Simulation summary

Crystal & Symmetry & Case & Theory & Result \\
\hline
Cs$_2$AgAlF$_6$ & R$\bar{3}$m & - & r2SCAN & mass per unit volume 4.92 g/cc; ΔE vs. competing phases -20 meV/atom; crystal binding energy relative to isolated atoms 4.37 eV per atom \\
Re$_2$Co$_3$Al & Cmmm & - & r2SCAN & atomic volume 12.3 Å3/atom \\
V$_2$O$_5$ (vanadium(V) oxide) & C2/m & - & r2SCAN+rVV10 & frequency of the lowest Γ-point optical mode 156 cm⁻¹; highest zone-centre phonon wavenumber with the longitudinal-optical (LO) correction 1103 cm⁻¹ \\
Ca3SbN & Pm-3m & (110) surface & r2SCAN+rVV10 & specific surface energy 1.14 J m⁻² \\
RbHgSb & P6$_3$/mmc & - & MS2 & mass per unit volume 6.13 g/cc; total density of states (TDOS) at E$_F$ 0.04 per eV per atom \\
Ni$_9$O$_{10}$ & P$\bar{1}$ & - & r2SCAN & maximum local magnetic moment 1.58 μB; magnetisation μ$_{0M}$ 0.00 T; energy by which FM order is favored over the best competing order -120 meV per magnetic atom \\
Rb$_2$P$_2$S$_6$ & Immm & - & HSE06 & computed bandgap 2.74 eV \\
Mn$_5$Ge$_3$ & P6$_3$/mcm & - & r2SCAN & rigidity modulus 62 GPa; E-modulus 155 GPa \\
LiBaP & P6$_3$/mmc & - & AFQMC on cohesion (against r2SCAN) & AFQMC correction to the cohesive energy 0.00 eV per atom \\
Nb$_2$Se$_2$S & P2$_1$/m & - & r2SCAN & formation enthalpy -1.09 eV per atom \\
Ba$_3$PbCl$_8$ & I4/mmm & - & r2SCAN & computed bandgap 4.87 eV \\
D023 Pd$_3$In & - & - & r2SCAN & formation enthalpy -0.50 eV per atom \\